First-principles data

r²SCAN gives Si3Ta4 (P-31m) a formation energy of -0.5 eV/atom.